Simulation summary

formula	symmetry	method	formation energy [eV per atom]
YPb2TlBr8	P2/m	r²SCAN+rVV10	-1.35
NiMgSi2	Cmcm	r2SCAN	-0.27
Pt5ScGe	P4/mmm	r2SCAN	-0.87
InAcIO6	P312	r2SCAN	-1.67
Al4PtFe3	Pmmm	r2SCAN	-0.43
Cu2YbCa2O4Cl2	I4/mmm	r2SCAN	-2.28
Sn6Co4Mn	Cm	r2SCAN	0.08
Sr3TiIrO7	I4mm	r2SCAN	-2.70
Cu4Sr3Ba	P3m1	r²SCAN+rVV10	-0.04
NiInCr4Se8	F-43m	r2SCAN	-0.75
In4IrNiSr2	Amm2	r2SCAN	-0.47
Al2AuZr2	P4/mbm	r2SCAN	-0.64
VBa2F8	C2/m	r²SCAN+U	-3.71
Ni5Ti3	Ibam	r2SCAN	-0.39
Sc2PBr2	P-3m1	r²SCAN+rVV10	-1.88
In2Ir12Si7	P-6	r2SCAN	-0.52
RbO3	P21	r2SCAN	-0.66
BiLa7Sb2N2	I4/mmm	r²SCAN+rVV10	-1.27
C16H28Cl2Pt	P-1	r²SCAN+rVV10	-0.16
HfPuSr2O6	C2/m	r2SCAN	-3.47
Fe3NiSr4O12	Im-3m	r²SCAN+U	-2.12
Ac2ZnMnO6	C2/m	r²SCAN+U	-2.91
K7N12Cl	R-3	r2SCAN	-0.37
La2CaTe2	P4/mbm	r²SCAN+rVV10	-1.41
BaCu5ZnP2	P4/mmm	r2SCAN	-0.43
hexagonal Co7La2	-	r2SCAN	0.07
Al4Zn3PdLa2	P-4m2	r2SCAN	-0.57
Ni3ZrSi2	C2/m	r2SCAN	-0.77
YAl8	I4/mmm	r2SCAN	-0.09
La3N2Br3	Cmcm	r²SCAN+rVV10	-2.05
CaTi(PO4)2	C2/m	r2SCAN	-2.92
AgBiO(AsO4)	C2/c	r2SCAN	-1.02